Simulation summary

ωB97M-V/SMD//B3LYP-D4 predicts that Si–Si scission by aqueous NH4⁺/HF2⁻ in Si(SiH3)3-SiH3 (Si cluster model) (3 further explicit waters, etchant at 1 mol/L, its parts already together, direct path with no adduct) (remark: this method missed its lab check) has a ΔG of the reactant complex vs. separated reactants (25 °C) of 31.7 kJ mol⁻¹, a transition-state Gibbs energy measured from the separated reactants, for formation of the Si-F bond, breaking of the Si-Si bond and transfer of H, 25 °C of 135.7 kJ mol⁻¹ and a G(product complex) − G(separated reactants) at 25 °C of -32.9 kJ mol⁻¹.
r2SCAN-D4/SMD//B3LYP-D4 predicts that the aqueous cleavage of the Ti-O bond of Ti(OH)3-OTi(OH)3 (a cluster model of TiO2) by acid hydrolysis with H3O⁺ (1 further explicit water, etchant at 1 mol/L, hydrolysis) (remark: this method missed its lab check; includes the metal's uptake of water; the metal may hold too few waters; with so few waters the separated reactants lie too high, so the etchant seems too reactive; forms with a further bridge, which can be much lower, were left out) has a ΔG of the reactant complex vs. separated reactants (25 °C) of -22.8 kJ mol⁻¹, a Gibbs free energy of activation for Ti–O bond cleavage at 25 °C relative to the separated reactants of 35.4 kJ mol⁻¹ and a G(product complex) − G(separated reactants) at 25 °C of 25.2 kJ mol⁻¹.
r2SCAN-D4/SMD//B3LYP-D4 gives the aqueous cleavage of the Ti-N bond of Ti(OH)3-NHTi(OH)3 (a cluster model of the oxidised surface of a nitride of Ti) by H2SO4 (3 further explicit waters, etchant at 1 mol/L, its parts already together, a path on which the metal first binds the new group) (remark: this method missed its lab check; includes the metal's uptake of water; the metal may hold too few waters; forms with a further bridge, which can be much lower, were left out) a ΔG of the reactant complex vs. separated reactants (25 °C) of -80.0 kJ mol⁻¹, a relative Gibbs energy of TS1 (Ti-O formation, 25 °C, separated reactants taken as zero) of -62.3 kJ mol⁻¹ and a ΔG(separated reactants → Ti-N cleavage TS3) at 25 °C of -67.6 kJ mol⁻¹.
PBE0-D3(BJ)/SMD//B3LYP-D4 predicts that OH⁻-induced splitting of GeH2F-SiH3 (SiGe model cluster) at its Ge–Si bond under aqueous conditions (3 further explicit waters, etchant at 1 mol/L, associative path) (remark: this method missed its lab check) has a ΔG of the reactant complex vs. separated reactants (25 °C) of 31.4 kJ mol⁻¹, a G_rel of the 1st intermediate (adduct, T = 25 °C, referenced to separated reactants) of -3.1 kJ mol⁻¹, a relative free energy of the bond-cleaved second intermediate bearing a new group on its center (25 °C, sum of isolated reactants set to zero) of 76.1 kJ mol⁻¹, a free energy of the third intermediate, with the bond cleaved and a new group attached to the centre, with respect to the isolated reactants at 25 °C of 82.2 kJ mol⁻¹, a ΔG‡ of TS4 (H transfer) measured from the separated reactants at 25 °C of 85.5 kJ mol⁻¹ and a G(product complex) − G(separated reactants) at 25 °C of -9.4 kJ mol⁻¹.